{"formula": "Y-Sc-Rh compound Y5Sc4Rh4", "sg": "I4/m, #87", "case": "(1 0 1) surface plane, 11.8 Å slab", "xc": "PBEsol", "surface energy σ [J/m²]": 1.18}
{"formula": "CaCl6SbTl (11-20)", "sg": "P312, #149", "case": "10.5 Å slab", "xc": "PBEsol", "surface energy σ [J/m²]": 0.19}
{"formula": "B2IrLa2N2Rh (0 0 1)", "sg": "P-4m2, #115", "case": "7.5 Å slab", "xc": "r2SCAN", "surface energy σ [J/m²]": 1.04}
{"formula": "calcium zirconium nickel antimonide CaZrNi2Sb2", "sg": "R3m, #160", "case": "(11-20) surface plane, 4.3 Å slab", "xc": "r2SCAN", "surface energy σ [J/m²]": 1.23}
{"formula": "Ti-Pt compound Ti2Pt3", "sg": "Cmcm, #63", "case": "(0 0 1) surface plane, 6.9 Å slab", "xc": "PET-MAD-S 1.6 (machine-learned potential)", "surface energy σ [J/m²]": 1.57}
{"formula": "AgAsO3 (1 1 0)", "sg": "C2/m, #12", "case": "4.1 Å slab", "xc": "HISS", "remark": "doubtful: it includes the strain energy of another functional's geometry", "surface energy σ [J/m²]": 0.25}
{"formula": "Co4Ga3Ge", "sg": "P4/mmm", "case": "(110) surface, 8.0 Å film", "xc": "PBEsol", "surface energy σ [J/m²]": 1.41}
{"formula": "Sr-Ag-Zn compound SrAg2Zn", "sg": "R-3m, #166", "case": "(11-20) surface plane, 4.5 Å slab", "xc": "HSE06", "remark": "doubtful: it includes the strain energy of another functional's geometry", "surface energy σ [J/m²]": 0.63}
{"formula": "La5InSe4", "sg": "I4/m", "case": "(110) surface, 13.7 Å film", "xc": "PET-OMat-S (machine-learned potential)", "surface energy σ [J/m²]": 0.64}
{"formula": "Ru-Co-Ni-Al compound RuCo2Ni3Al6", "sg": "P2/m, #10", "case": "(1 0 0) surface plane, 12.1 Å slab", "xc": "PBEsol", "surface energy σ [J/m²]": 2.18}
{"formula": "Ag-Cu compound Ag2Cu7", "sg": "I4/mmm, #139", "case": "(1 1 0) surface plane, 3.9 Å slab", "xc": "HSE06", "remark": "doubtful: it includes the strain energy of another functional's geometry", "surface energy σ [J/m²]": 1.21}
{"formula": "ordered In0.2Ga0.8P0.8As0.2 (11-20)", "sg": "R3m, #160", "case": "5.9 Å slab", "xc": "HSE06", "surface energy σ [J/m²]": 0.79}
{"formula": "ordered CdS0.2Se0.2Te0.6 (11-20)", "sg": "R3m, #160", "case": "8.9 Å slab", "xc": "PBEsol", "surface energy σ [J/m²]": 0.25}
{"formula": "Mg-Y-Cu compound Mg3YCu3", "sg": "P63/m, #176", "case": "(0001) surface plane, 10.9 Å slab", "xc": "PET-MAD-S 1.6 (machine-learned potential)", "surface energy σ [J/m²]": 1.09}
{"formula": "Mg2Sc2Ag3", "sg": "R-3m", "case": "(0001) surface, 7.1 Å film", "xc": "vdW-DF", "remark": "doubtful: it includes the strain energy of another functional's geometry", "surface energy σ [J/m²]": 0.67}
{"formula": "Ba2MgBi2", "sg": "Cmc21", "case": "(110) surface, 19.2 Å film", "xc": "HSE06", "surface energy σ [J/m²]": 0.63}
{"formula": "ordered BeHg0.5Zn1.5S3 (1 0 0)", "sg": "C2, #5", "case": "5.6 Å slab", "xc": "PBEsol", "surface energy σ [J/m²]": 0.60}
{"formula": "Ta3TiC4", "sg": "R-3m", "case": "(11-20) surface, 6.2 Å film", "xc": "r2SCAN", "surface energy σ [J/m²]": 3.62}
{"formula": "Cd2ZnSeTe2", "sg": "I-4m2", "case": "(100) surface, 11.0 Å film", "xc": "rVV10", "remark": "doubtful: it includes the strain energy of another functional's geometry", "surface energy σ [J/m²]": 0.41}
{"formula": "ordered BeSn0.5Si0.5P2 (1 0 0)", "sg": "I-4, #82", "case": "13.1 Å slab", "xc": "r2SCAN+rVV10", "surface energy σ [J/m²]": 1.38}
{"formula": "CaCo2PSi (1 0 0)", "sg": "I4mm, #107", "case": "7.6 Å slab", "xc": "r2SCAN", "surface energy σ [J/m²]": 1.74}
{"formula": "ordered Cd0.25Zn0.75Se0.5Te0.5 (11-20)", "sg": "R3m, #160", "case": "4.2 Å slab", "xc": "HSE06", "surface energy σ [J/m²]": 0.21}
{"formula": "beta-cristobalite-type GeO2", "sg": "I-42d", "case": "(110) surface, 5.4 Å film", "xc": "SCAN", "remark": "doubtful: it includes the strain energy of another functional's geometry", "surface energy σ [J/m²]": 1.63}
{"formula": "Mg-Y-Zn-Al compound Mg3Y3Zn2Al", "sg": "P-62m, #189", "case": "(10-10) surface plane, 6.6 Å slab", "xc": "PBEsol", "surface energy σ [J/m²]": 1.31}
{"formula": "ordered Cd0.8Hg0.2Se0.2Te0.8 (0 1 0)", "sg": "Cm, #8", "case": "6.8 Å slab", "xc": "HISS", "remark": "doubtful: it includes the strain energy of another functional's geometry", "surface energy σ [J/m²]": 0.27}
{"formula": "Ti-Nb compound TiNb2", "sg": "I4/mmm, #139", "case": "(1 0 0) surface plane, 11.4 Å slab", "xc": "PBEsol", "surface energy σ [J/m²]": 2.20}
{"formula": "Cu-In compound CuIn5", "sg": "I4/mcm, #140", "case": "(1 0 0) surface plane, 3.5 Å slab", "xc": "r2SCAN", "surface energy σ [J/m²]": 0.56}
{"formula": "Zr-V-Ru compound Zr5VRu4", "sg": "P4/mmm, #123", "case": "(1 1 0) surface plane, 4.6 Å slab", "xc": "MACE-MPA-0 (machine-learned potential)", "remark": "not the ground state", "surface energy σ [J/m²]": 1.71}
{"formula": "uranium copper germanide UCuGe", "sg": "P-6m2, #187", "case": "(11-20) surface plane, 6.1 Å slab", "xc": "LDA", "surface energy σ [J/m²]": 1.88}
{"formula": "Ca-Ir-In compound CaIr2In7", "sg": "I4/mmm, #139", "case": "(1 0 0) surface plane, 4.6 Å slab", "xc": "r2SCAN", "surface energy σ [J/m²]": 0.88}
{"formula": "Th-Au-In compound ThAu2In", "sg": "Fm-3m, #225", "case": "(1 1 0) surface plane, 12.5 Å slab", "xc": "r2SCAN+SOC", "remark": "doubtful: it includes the strain energy of another functional's geometry", "surface energy σ [J/m²]": 1.07}
{"formula": "Ti2VSi3", "sg": "Amm2", "case": "(010) surface, 3.7 Å film", "xc": "LDA", "remark": "doubtful: it includes the strain energy of another functional's geometry", "surface energy σ [J/m²]": 2.51}